ScInS2 (scandium indium sulfide) (space group R-3m, no. 166) by r2SCAN+SOC (remark: The undoped crystal's own electrons and holes change the coefficient by 10 μV/K or more up to 10¹⁸ per cm³ at 600 K and up to 10¹⁹ at 900 K, and the second set's often at heavier doping and lower temperature too. Those values hang on the gap, and on giving electrons and holes the same relaxation time. r2SCAN usually makes a gap too narrow. HSE06 gives these bands a gap of 0.82 eV) => undoped Seebeck coefficient (a, 300 K) 15 μV/K
BaSrGe (barium strontium germanide) (space group Pnma, no. 62) by r2SCAN+SOC (remark: The undoped crystal's own electrons and holes change the coefficient by 10 μV/K or more up to 10¹⁸ per cm³ at 300 K, up to 10¹⁹ at 600 K and up to 10²⁰ at 900 K, and the second set's often at heavier doping and lower temperature too. Those values, of which some even have their sign reversed, hang on the gap, and on giving electrons and holes the same relaxation time. r2SCAN usually makes a gap too narrow. HSE06 gives these bands a gap of 0.36 eV) => undoped Seebeck coefficient (a, 900 K) -49 μV/K, undoped Seebeck coefficient (b, 600 K) -6 μV/K
Sr4Sn4O11 (space group P1) by r2SCAN+SOC => undoped Seebeck coefficient (900 K) -8 μV/K
YNbPd2Sn2 (space group Pmn21) by HSE06+SOC => undoped Seebeck coefficient (b, 900 K) 36 μV/K
BiCuSCl2 (space group Cmcm, no. 63) by HSE06+SOC => undoped Seebeck coefficient (c, 600 K) 188 μV/K
zinc telluride (space group P6_422, no. 181) by HSE06+SOC => undoped Seebeck coefficient (a, 600 K) -858 μV/K
Ba6Te5Se (space group C2/m, no. 12) by HSE06+SOC => undoped Seebeck coefficient (best conducting, 900 K) -389 μV/K, undoped Seebeck coefficient (second, 900 K) -349 μV/K, undoped Seebeck coefficient (third, 900 K) -337 μV/K
YNb3S6 (yttrium niobium sulfide) (space group P6_3/mcm, no. 193) by HSE06+SOC => undoped Seebeck coefficient (600 K) -55 μV/K, undoped Seebeck coefficient (900 K) -45 μV/K
Cu2CdSnSe2S2 (space group Fmm2, no. 42) by HSE06+SOC => undoped Seebeck coefficient (a, 600 K) -572 μV/K, undoped Seebeck coefficient (a, 900 K) -355 μV/K, undoped Seebeck coefficient (b, 600 K) -384 μV/K, undoped Seebeck coefficient (b, 900 K) -240 μV/K, undoped Seebeck coefficient (c, 600 K) -519 μV/K, undoped Seebeck coefficient (c, 900 K) -338 μV/K
CuAuSe4 (copper gold selenide) (space group P2_1/m, no. 11) by HSE06+SOC => undoped Seebeck coefficient (third, 900 K) 34 μV/K
Ag3SbSe4 (space group I-42m, no. 121) by HSE06+SOC => undoped Seebeck coefficient (a, 300 K) -589 μV/K, undoped Seebeck coefficient (a, 600 K) -277 μV/K, undoped Seebeck coefficient (a, 900 K) -174 μV/K, undoped Seebeck coefficient (c, 300 K) -572 μV/K, undoped Seebeck coefficient (c, 600 K) -270 μV/K, undoped Seebeck coefficient (c, 900 K) -165 μV/K
ordered GeSe0.75S0.25 (space group P-1, no. 2) by HSE06+SOC => undoped Seebeck coefficient (600 K) -635 μV/K
In2SiTe6 (space group C2/c, no. 15) by r2SCAN+SOC (remark: The undoped crystal's own electrons and holes change the coefficient by 10 μV/K or more up to 10¹⁹ per cm³ at 900 K, and the second set's often at heavier doping and lower temperature too. Those values, of which some even have their sign reversed, hang on the gap, and on giving electrons and holes the same relaxation time. r2SCAN usually makes a gap too narrow. HSE06 gives these bands a gap of 1.22 eV) => undoped Seebeck coefficient (second, 600 K) 39 μV/K
As2SeS2 (space group P2_1/c, no. 14) by HSE06+SOC => undoped Seebeck coefficient (second, 900 K) -92 μV/K, undoped Seebeck coefficient (third, 900 K) -6 μV/K
scandium(III) selenide (space group Fddd, no. 70) by r2SCAN+SOC (remark: The undoped crystal's own electrons and holes change the coefficient by 10 μV/K or more up to 10¹⁸ per cm³ at 900 K, and the second set's often at heavier doping and lower temperature too. Those values hang on the gap, and on giving electrons and holes the same relaxation time. r2SCAN usually makes a gap too narrow. HSE06 gives these bands a gap of 1.30 eV) => undoped Seebeck coefficient (c, 600 K) 11 μV/K, undoped Seebeck coefficient (c, 900 K) -5 μV/K
antiperovskite Sm3TlC by HSE06 => undoped Seebeck coefficient (300 K) -6 μV/K, undoped Seebeck coefficient (600 K) 17 μV/K, undoped Seebeck coefficient (900 K) 23 μV/K